Calculated properties

HgCd$_2$BeS$_4$ (Pm, #6) was studied in DFT-PBEsol, where its conduction-band effective mass equals 0.13 m0.
SnHf$_2$SiO$_8$ (Cmm2, #35) ((010) plane strained biaxially by -0.75%) was studied in mBJ, where its conduction-band effective mass equals 0.58 m0.
Within DFT-PBE, cubic perovskite GeTiO$_3$ is found to have a conduction-band effective mass of 0.29 m0.
Within vdW-DF-C09, Ta3NbO10 (Pm) (+1.6% biaxial strain in the (001) plane) is found to have a conduction-band effective mass of 0.59 m0.
CaMg$_2$PBi (P3m1, #156) ((11$\bar{2}$0) biaxial strain, ε$_∥$ = +3.6%, ε$_⊥$ = 0) was studied in DFT-PBEsol (remark: doubtful: the gap is so narrow that the bands may be inverted), where its conduction-band effective mass equals 0.09 m0.
Cd4ZnSe5 (I-4m2) (+1.6% uniaxial strain along [001]) was studied in DFT-PBEsol, where its conduction-band effective mass equals 0.05 m0.
Y2HfTiO7 (Cm) (at 10 GPa) was studied in DFT-PBE (remark: doubtful), where its conduction-band effective mass equals 2.79 m0.
Within PBE+D3, PbCsI$_3$ (I4/mcm, #140) ([100] axis strained uniaxially by +2.4%) is found to have a conduction-band effective mass of 0.18 m0.
Within DFT-PBEsol, TiPbSr$_2$O$_6$ (I4/m, #87) is found to have a conduction-band effective mass of 0.39 m0.
Within DFT-PBE, Sr$_2$Li$_2$CTe (Pmn2$_1$, #31) is found to have a conduction-band effective mass of 0.22 m0.
NbTaY$_2$O$_8$ (C2, #5) ((100) plane strained biaxially by -1.5%) was studied in DFT-PBEsol (remark: doubtful), where its conduction-band effective mass equals 1.98 m0.
Within DFT-r2SCAN, SnCdMgGeO$_6$ (R3, #146) ([1$\bar{1}$00] axis strained uniaxially by -2%) is found to have a conduction-band effective mass of 0.26 m0.